Simulation summary

formula; space group; functional; formation energy [eV/atom]
L12 Fe3Ni; Pm-3m; MACE-MPA-0 (machine-learned potential); 0.0